ScPd4Au5 (space group No. 2), (001)-oriented surface, 18.2 Å thin film
functional: HSE
remark: doubtful: it includes the strain energy of another functional's geometry
specific surface energy: 1.2 J/m2

SrSiV2O8 (space group No. 147), (10-10)-oriented surface, 4.6 Å thin film
functional: WC
remark: doubtful: it includes the strain energy of another functional's geometry
specific surface energy: 0.7 J/m2

Pt4Pd3Sb (space group No. 139), (100)-oriented surface, 7.9 Å thin film
functional: HSE12s
remark: doubtful: it includes the strain energy of another functional's geometry
specific surface energy: 1.5 J/m2

Pd2Ni3GeSi3 (space group No. 38), (010)-oriented surface, 10.7 Å thin film
functional: r²SCAN
remark: doubtful: it includes the strain energy of another functional's geometry
specific surface energy: 1.4 J/m2

Li2PtF6 (space group P42/mnm), (100) surface, 7.0 Å film
functional: PET-MAD-S 1.6 (machine-learned potential)
specific surface energy: 1.3 J/m2

InAuAs2 (space group C2/m), (010) surface, 7.4 Å film
functional: r²SCAN
specific surface energy: 0.7 J/m2

FePt2Au (space group No. 166), (11-20)-oriented surface, 8.3 Å thin film
functional: HSE12s
remark: doubtful: it includes the strain energy of another functional's geometry
specific surface energy: 1.3 J/m2

Mg2CdSe3 (space group Cc), (010) surface, 6.3 Å film
functional: N12-SX
remark: doubtful: it includes the strain energy of another functional's geometry
specific surface energy: 0.4 J/m2

Ti6Sn2O (space group No. 164), (0001)-oriented surface, 9.4 Å thin film
functional: HSE
remark: doubtful: it includes the strain energy of another functional's geometry
specific surface energy: 2.1 J/m2

HgIn4As4Se (space group No. 160), (11-20)-oriented surface, 8.6 Å thin film
functional: TM
remark: doubtful: it includes the strain energy of another functional's geometry
specific surface energy: 0.5 J/m2

Lu2Pt (space group Pnma), (001) surface, 12.7 Å film
functional: GGA-PBEsol
specific surface energy: 1.2 J/m2

TiTa2 (space group No. 139), (110)-oriented surface, 13.9 Å thin film
functional: GGA-PBEsol
specific surface energy: 2.3 J/m2

Li2MgTiO4 (space group No. 119), (100)-oriented surface, 10.1 Å thin film
functional: rigid-ion Morse (force field)
specific surface energy: 1.0 J/m2

BaCa3Se4 (space group P4/mmm), (110) surface, 15.3 Å film
functional: r²SCAN
specific surface energy: 0.3 J/m2

VMoSi (space group No. 189), (10-10)-oriented surface, 23.0 Å thin film
functional: BEEF-vdW
remark: doubtful: it includes the strain energy of another functional's geometry
specific surface energy: 2.6 J/m2

SrCaGe (space group No. 129), (100)-oriented surface, 7.3 Å thin film
functional: r²SCAN
specific surface energy: 0.7 J/m2

Ta4MoVC6 (space group No. 12), (110)-oriented surface, 8.8 Å thin film
functional: PET-OMAD-S (machine-learned potential)
specific surface energy: 2.4 J/m2

Zn3S2Te (space group P63mc), (10-10) surface, 3.4 Å film
functional: MACE-MPA-0 (machine-learned potential)
specific surface energy: 0.4 J/m2

ZrNiCuAl (space group P-6m2), (11-20) surface, 10.3 Å film
functional: optPBE-vdW
remark: doubtful: it includes the strain energy of another functional's geometry
specific surface energy: 1.9 J/m2

YScAs (space group No. 129), (100)-oriented surface, 6.1 Å thin film
functional: GGA-PBEsol
specific surface energy: 1.3 J/m2

δ-phase Y4Zr3O12, (10-11)-oriented surface, 9.6 Å thin film
functional: GGA-PBEsol
specific surface energy: 1.3 J/m2

ilmenite-type CaSnO3, (10-11)-oriented surface, 4.5 Å thin film
functional: rigid-ion Morse (force field)
specific surface energy: 1.1 J/m2

In2AlPSb2 (space group No. 119), (100)-oriented surface, 6.6 Å thin film
functional: GGA-PBEsol
specific surface energy: 0.6 J/m2

NbNi2Al (space group No. 123), (110)-oriented surface, 17.6 Å thin film
functional: MACE-MPA-0 (machine-learned potential)
specific surface energy: 1.9 J/m2

MgMo4Ir5 (space group No. 123), (110)-oriented surface, 5.9 Å thin film
functional: SevenNet-l3i5 (machine-learned potential)
specific surface energy: 2.4 J/m2

BiGaO3 (space group No. 26), (010)-oriented surface, 17.6 Å thin film
functional: HSE
specific surface energy: 1.0 J/m2

RbPdF6 (space group No. 166), (11-20)-oriented surface, 11.6 Å thin film
functional: r2SCAN+rVV10
specific surface energy: 0.2 J/m2

LaAu (space group No. 62), (001)-oriented surface, 11.8 Å thin film
functional: PET-MAD-S 1.6 (machine-learned potential)
specific surface energy: 1.1 J/m2

SrPtTeO6 (space group No. 149), (11-20)-oriented surface, 10.5 Å thin film
functional: MACE-MPA-0 (machine-learned potential)
specific surface energy: 1.3 J/m2

rock salt InAs, (110)-oriented surface, 12.0 Å thin film
functional: HSE
remark: doubtful: it includes the strain energy of another functional's geometry
specific surface energy: 0.6 J/m2
experiment: InAs (F-43m): surface energy 0.43 J/m² (single crystal, (110) face, indentation)

InAl4As4Sb (space group R3m), (11-20) surface, 6.2 Å film
functional: r2SCAN+SOC
remark: doubtful: it includes the strain energy of another functional's geometry
specific surface energy: 0.7 J/m2

Sc4Ga2O (space group No. 139), (100)-oriented surface, 8.4 Å thin film
functional: r²SCAN
specific surface energy: 1.4 J/m2